Computed values

Q: What does TASK give for CuAu-ordered CuAlSe₂?
A: The theoretical bandgap energy is 2.61 eV.
In the lab, CuAlSe2 (I-42d) shows a band gap of 2.67 eV (direct).

Q: What does HSE06 give for CoRh (Amm2)?
A: The theoretical bandgap energy is 0.00 eV.

Task: estimate the r2SCAN+SOC result for Sr2PtCu3 (R-3m) (on the lattice of Sr2PtPd3).
Answer: theoretical bandgap energy 0.00 eV

Q: What does LAK give for KLiCdO₂ (P3m1)?
A: The theoretical bandgap energy is 1.87 eV.